First-principles data

According to r²SCANh, orthorhombic ordered Zn2Ga2Ti2Sn2.5Si0.5O15 (#38) has a calculated minimum direct energy gap of 3.84 eV and a density of 5.36 g/cm^3.
According to DFT-HSE06, orthorhombic KYCdTe3 (#63) has a calculated minimum direct energy gap of 2.28 eV, a calculated E_g (with SOC) of 2.01 eV, a density of 4.87 g/cm^3 and a ΔE vs. competing phases of 33 meV per atom.
According to DFT-HSE06, tetragonal LiMg2AgAs2 (#122) has a calculated minimum direct energy gap of 1.36 eV and a calculated E_g (with SOC) of 1.28 eV.
At the r²SCAN+rVV10 level, monoclinic ordered Ga0.2Al0.8N (#4) shows a calculated minimum direct energy gap of 4.31 eV.
At the DFT-HSE06 level, triclinic Ag11Cd6HfSn5MoTe12Se12 (#1) shows a calculated minimum direct energy gap of 0.56 eV.
At the r²SCAN+rVV10 level, orthorhombic MgSc2HfTe6 (#43) shows a calculated minimum direct energy gap of 0.25 eV.
According to DFT-HSE06, monoclinic ordered CuAlTe1.5S0.5 (#5) has a calculated minimum direct energy gap of 2.05 eV and a calculated E_g (with SOC) of 1.93 eV.
According to DFT-HSE06, tetragonal B2AsP (#115) has a calculated minimum direct energy gap of 1.71 eV and a calculated E_g (with SOC) of 1.56 eV.
According to DFT-PBEsol, triclinic Tl4Hf3O12 (#2) has a calculated minimum direct energy gap of 1.28 eV.
At the DFT-HSE06 level, tetragonal ordered Ba0.5Sr1.5InO3Cl (#113) shows a calculated minimum direct energy gap of 3.68 eV and a calculated E_g (with SOC) of 3.68 eV.
At the DFT-HSE06 level, orthorhombic Rb3NbTeS3 (#62) shows a calculated minimum direct energy gap of 2.98 eV.
According to DFT-HSE06, Ag2CuVO4 (Cc) has a calculated minimum direct energy gap of 2.20 eV and a calculated E_g (with SOC) of 2.02 eV.